Calculated properties

amorphous indium gallium zinc oxide with an atomic ratio of In:Ga:Zn = 2:3:1, Ga atom (bonded to 4 O; 3.60 Å from the defect) at an O vacancy holding two H (charge 0; as two H on metals; the missing O was bonded to 2 In, 1 Ga and 1 Zn; nearest metals In at 1.8 Å, Ga at 2.1 Å, Zn at 2.4 Å, In at 2.4 Å and In at 3.4 Å)
functional: DFT (r2SCAN)
remark: not checked against measurements; a learned potential made the glass; with the core hole its sign may differ
initial-state Ga 1s core-level binding energy shift relative to the Ga average in the defect-free film: 0.08 eV
initial-state Ga 1s core-level binding energy shift relative to the same atom in the defect-free structure: -0.06 eV

low-density amorphous InGaZnO4 (5.53 g/cm³), O atom (bonded to 2 In and 1 Ga; 3.81 Å from the defect) at an O vacancy holding two H (charge +2; as one H on metal and a hydroxyl; the missing O was bonded to 2 In, 1 Ga and 1 Zn; nearest metals Ga at 1.7 Å, Zn at 2.0 Å, In at 2.6 Å, In at 2.9 Å and Ga at 3.1 Å)
functional: LAK on r2SCAN geometries
remark: such values missed their lab check; a learned potential made the glass
¹⁷O quadrupole coupling constant (C_Q): 4.46 MHz

Ru-doped Ta(110) with 0.25 ML Ru substituted in the surface layer
functional: RPBE
remark: the added element's arrangement is assumed
work function Φ: 4.4 eV

H migration (inward) at Al3Ta(110) (Al termination), 1.4 H atoms per nm², from the lowest-energy adsorption site to the lowest-energy subsurface site at depth ≤ 2.15 Å
functional: r2SCAN+rVV10 on rescaled rev-vdW-DF2 geometries
remark: not checked against measurements
overall energy barrier without zero-point correction: 0.77 eV

transfer of one acetylacetonate ligand from adsorbed Ru(acac)3 to the Ru(10-11) surface to leave adsorbed Ru(acac)2, acac: acetylacetonate
functional: rev-vdW-DF2
remark: this method missed its lab check
transition-state level on the energy profile, with the gas-phase reactant as zero: -5.04 eV

amorphous HfO2 with 6.7 OH per nm², reaction [C5H7O2]* + HfCp2Me2 → Me* + [C5H7O2]Hf(C5H5)2Me* (HfCp2Me2 = bis(cyclopentadienyl)dimethylhafnium) at a full inhibitor layer of acetylacetone (enol) (bound by Hacac + OH* → C5H7O2* + H2O; 3.3 per nm²), 1.19 nm² cell
functional: ωB97M-V//r2SCAN+rVV10
remark: not checked against measurements; a product has no bond to the surface, and might desorb; one patch of a glass that a learned potential made
reaction energy with the products still adsorbed, referenced to the separated reactants: -0.26 eV

3C polytype of SiC (F-43m) with indium substituting for 6.25% of the silicon at a dopant density of 3.0×10²¹ cm⁻³, periodically repeated neutral dopants, lattice constants fixed at the undoped r2SCAN values, no SOC
functional: DFT (r2SCAN)
remark: the same calculation in HSE06 missed its lab check
computed band-gap change ΔE_g for jellium hole doping of the pure host to the same carrier concentration: 0.077 eV
optical effective mass of the undoped host with the same number of holes in a jellium background: 0.740 m0
unscreened free-carrier plasma energy of the dopant-free host under p-type jellium doping to the same carrier concentration: 2.37 eV

amorphous indium gallium zinc oxide with an atomic ratio of In:Ga:Zn = 2:2:1, In atom (bonded to 6 O; 2.95 Å from the defect) at interstitial H (charge -1; as a hydroxyl; nearest metals Zn at 2.5 Å, In at 2.7 Å, Zn at 2.7 Å, In at 3.0 Å and Ga at 3.1 Å)
functional: LAK on r2SCAN geometries
remark: such values missed their lab check, which had only other elements; a learned potential made the glass; metals trap two of the electrons, and in HSE06 such forms are almost never as stable as charge +1
¹¹⁵In nuclear quadrupole coupling constant (C_Q): -227 MHz

gas-phase reaction TaF4(NMe2) → TaHF4 + MeN=CH2
functional: ωB97M(2)//PBE0-D3(BJ)
remark: not checked against measurements; the saddle lies below the separated products
enthalpy of activation at 298 K (one step): 187.5 kJ/mol

the transition state of the gas-phase silylation Pt(CH3)2(CO)2 + SiH4 → Pt(SiH3)(CH3)(CO)2 + CH4, singlet path, step 1 of 2
functional: ωB97X-D3(BJ)
abs(ν_imag): 258 cm-1
internuclear distance R(Pt–H) of the additional bond between the two reactant fragments: 1.73 angstrom
order of the additional platinum-hydrogen bond between the two reacting species from Mayer analysis: 0.33
total Hirshfeld charge of the reactant 1 fragment: 0.07 e

amorphous indium gallium zinc oxide with an atomic ratio of In:Ga:Zn = 1:2:1, O atom (bonded to 2 Ga and 1 Zn; 3.39 Å from the defect) at an O vacancy (charge +2; the missing O was bonded to 3 Ga; nearest metals Ga at 2.5 Å, Ga at 2.7 Å, Ga at 3.3 Å, Zn at 3.3 Å and Zn at 3.4 Å)
functional: DFT (r2SCAN)
remark: not checked against measurements; a learned potential made the glass; includes a lasting rearrangement of the glass; without the cell's charged background, about 0.2 eV higher per unit of positive charge; with the core hole its sign may differ
initial-state O 1s core-level binding energy shift relative to the O average in the defect-free film: 0.55 eV
initial-state O 1s core-level binding energy shift relative to the same atom in the defect-free structure: 0.06 eV

substitutional P on Ni sites at the (101) twin boundary of MnP-type NiSi, solute coverage of one atom per 1.01 nm²
functional: RPBE
remark: not checked against measurements; the solute relaxes over 1 Å off that site
ΔE_seg for the lowest-energy segregation site, bulk NiSi substitutional reference (negative = attractive): -1.64 eV

adsorbate-free Ag(111) surface, ordered monolayer of the thiol C6H5F9S (R-SH → RS* + ½ H2, R = 1H,1H,2H,2H-perfluorohexyl), molecular coverage 3.47 nm⁻², 1 per periodic cell
functional: BEEF-vdW on rev-vdW-DF2 geometries
remark: not checked against measurements; without the metal adatoms that real thiolates bind
grafting energy per molecule from the vapour onto the ungrafted surface (favourable when negative): -0.88 eV

gas-phase dissociative electron attachment e⁻ + nPrCHO → CH3CH2CHCHO⁻ + H, parent molecule: butanal
functional: r2SCAN-D4//ωB97X-D3(BJ)
remark: not checked against measurements
thermodynamic threshold energy at 0 K: 2.02 eV

binding of neutral C3H7NO3 to [TaO(OH)3(H2O)2] in water yielding [Ta(C3H6NO3)(OH)4] and 2 H2O, ligand, in any protonation state: L-serinate
functional: DLPNO-CCSD(T)/CBS//B3LYP-D4 plus ωB97M-V/SMD solvation with no outer waters
remark: not checked against measurements, and ωB97M-V/SMD's mean absolute error on binding constants is 8.1 log units
decadic logarithm of K_eq at 25 °C: 3.9

the bcc W(110) / 7 C atoms per nm² / bcc W(110) junction, listed from the bottom up, close-packed rows parallel
functional: DFT (r2SCAN)
remark: an idealized interface
Bader charge of interlayer C, averaged over atoms: -1.66 e
minimum C-W distance: 2.05 angstrom